Calculated properties

SrCaFeSnO₆ (space group F-43m)
functional: r2SCAN+U
log moment slope with log volume: 0.31
hydrostatic bulk modulus: 163 GPa

HfNbAg₂Ge₄ (space group P4mm)
functional: r2SCAN
states at Fermi level with spin-orbit coupling: 0.24 per eV per atom